{"compound": "SiO2/Si0.75Ge0.25(001) strained to Si", "system": "Ge atom (bonded to 3 Si at 2.42 to 2.71 Å and 1 Ge at 2.44 Å; 3.5 Å from the defect's centre; 6.5 Å into the Si0.75Ge0.25 from the other interface) at a Si vacancy (charge -2; 8.9 Å into the Si0.75Ge0.25 from the interface) in a stack", "method": "HSE06", "remark": "one small model of the interface; the alloy is an ordered stand-in", "intrinsic-atomic-orbital (IAO) charge of Ge (ground state) [e]": -0.18}
{"compound": "GeO2-covered Ge(001)", "system": "Ge atom (bonded to 3 Ge at 2.49 to 2.58 Å; 0.0 Å from the defect's centre; 1.4 Å into the Ge from the interface) at a Ge dangling bond (backed by three Ge) (charge 0; spin moment 1 μB; 1.4 Å into the Ge from the interface) in a stack", "method": "HSE06", "remark": "one small model of the interface", "intrinsic-atomic-orbital (IAO) charge of Ge (ground state) [e]": 0.12}
{"compound": "fully strained Si0.5Ge0.5 epilayer on (001)-oriented silicon", "system": "Ge atom (bonded to 2 Ge at 2.46 Å and 1 Si at 2.46 Å; 2.0 Å from the defect's centre; 6.5 Å into the Si0.5Ge0.5 from the interface) at a Ge vacancy (charge -1; spin moment 1 μB; 7.8 Å into the Si0.5Ge0.5 from the interface) in a stack", "method": "HSE06", "remark": "one small model of the interface", "intrinsic-atomic-orbital (IAO) charge of Ge (ground state) [e]": -0.14}